Computed values

1. Br$_{6}$CdCsY (P312), neutral native cesium interstitial, 27-atom supercell: optPBE-vdW net spin magnetisation per cell 0.999 μ_B, maximum site-projected spin moment 0.320 μ_B
2. CoGa$_{5}$Ir$_{6}$ (Immm), (001) surface, slab thickness = 6.4 Å: hybrid DFT (HSE06) (remark: doubtful: it includes the strain energy of another functional's geometry) surface energy γ 1.9 J/m2
3. Al$_{5}$P$_{4}$Sb (I$\bar{4}$), neutral antimony monovacancy, 40-atom supercell: DFT (r2SCAN) calculated widest DOS gap near the Fermi level E$_{F}$ 0.894 eV, calculated ε(lowest unoccupied) − ε(highest occupied) 0.620 eV
4. BaNiO2, thin (100)-oriented layer, around 14 angstroms thick, outermost oxygen swapped out for selenium: hybrid DFT (HSE06) (remark: doubtful) E$_{vac}$ − E$_{CBM}$ 4.1 eV